First-principles data

formula, symmetry, system, theory, remark, surface energy per unit area [J/m^2]
Mo2Re, Fmmm, "(001) surface, 19.9 Å film", PBEsol, -, 3.2
orthorhombic Ta₃Ge₄Si₂(001) surface, "C222, #21", t_film = 13.4 Å, PBE, doubtful: it includes the strain energy of another functional's geometry, 1.7